Calculated properties

Task: estimate the r2SCAN result for a (10-10)-oriented film of Nb6CN2 (ca. 9 Å thick, in the ordered crystal's own setting, outermost Nb sites occupied by Ti).
Answer: E_vac − EF 2.95 eV

Q: What does r2SCAN give for V3Ga2(100) [P4/mbm, No. 127] (d_slab = 6.5 Å)?
A: The E_vac − EF is 4.42 eV.

Q: What does SOGGA give for PtNiCu6(010) [C2/m, No. 12] (d_slab = 7.3 Å)?
A: The E_vac − EF is 4.83 eV.

Task: estimate the HISS result for Au3CuIn2Sn6(10-10) [P-3m1, No. 164] (d_slab = 11.4 Å).
Answer: E_vac − EF 4.33 eV

Q: What does HSEsol give for TaMo2N3(10-10) [P-31m, No. 162] (d_slab = 12.9 Å)?
A: The E_vac − EF is 3.80 eV.

Q: What does HSE06 give for ZrNbMn2(110) [Fm-3m, No. 225] (d_slab = 6.5 Å)?
A: The E_vac − EF is 4.12 eV.

Task: estimate the HSE06 result for a (110) film of ZrNi2Ga (about 8 Å thick, with Ge for the outermost Ga).
Answer: E_vac − EF 3.67 eV

Task: estimate the BLYP result for the (101) surface of Ru2Al3 [I4/mmm] (12.0 Å film).
Answer: E_vac − EF 3.40 eV

Task: estimate the rev-vdW-DF2 result for VCu2(10-10) [P6/mmm, No. 191] (d_slab = 14.3 Å).
Answer: E_vac − EF 5.36 eV

Task: estimate the r2SCAN result for the (010) surface of ZrAuAl2 [Cmcm] (15.3 Å film).
Answer: E_vac − EF 3.74 eV

Q: What does PBEsol give for MgCu6Zn6(10-11) [P6/mmm, No. 191] (d_slab = 3.8 Å)?
A: The E_vac − EF is 4.24 eV.

Task: estimate the r2SCAN result for the (10-10) surface of K2NbCl6 [P-3m1] (11.9 Å film).
Answer: E_vac − EF 3.65 eV